When Sn3S5Se (space group P3m1) is calculated with PBE (remark: doubtful: it includes the strain energy of another functional's geometry), the formation energy is -0.4 eV atom⁻¹.
We ran PW91 on ZrPd6Ge3Si3 (space group P-6m2) (remark: doubtful: it includes the strain energy of another functional's geometry) and found that its formation energy is -0.3 eV atom⁻¹.
When Na6CTe (space group P-6m2, No. 187) is calculated with WC (remark: doubtful: it includes the strain energy of another functional's geometry), the formation energy is 0.2 eV atom⁻¹.
When LiNi4Au2Cd intermetallic (space group Pmmm, No. 47) is calculated with PBE (remark: doubtful: it includes the strain energy of another functional's geometry), the formation energy is 0.1 eV atom⁻¹.
We ran PET-MAD-S 1.6 (machine-learned potential) on NbZn (space group P4/mmm) and found that its formation energy is -0.1 eV atom⁻¹.
When ordered Sn0.625Si0.375 (space group P-43m, No. 215) is calculated with PBE, the formation energy is 0.1 eV atom⁻¹.
When palladium nickel telluride (Pd3NiTe4) (space group R3m, No. 160) is calculated with rev-vdW-DF2, the formation energy is -0.2 eV atom⁻¹.
When spinel nickel indium sulfide is calculated with PET-OMat-S (machine-learned potential), the formation energy is -0.4 eV atom⁻¹.
We ran PET-OMAD-S (machine-learned potential) on magnesium beryllium telluride (MgBeTe4) (space group P21/c, No. 14) and found that its formation energy is -0.3 eV atom⁻¹.
We ran PBEsol on barium indium phosphide (BaIn2P2) (space group P63/mmc, No. 194) and found that its formation energy is -0.6 eV atom⁻¹.
We ran SevenNet-0 (machine-learned potential) on barium zirconium ruthenium oxide (Ba2ZrRuO6) (space group P4/mmm, No. 123) and found that its formation energy is -2.5 eV atom⁻¹.
We ran LDA on ruthenium nickel silicide (Ru3NiSi8) (space group Cmmm, No. 65) and found that its formation energy is -0.4 eV atom⁻¹.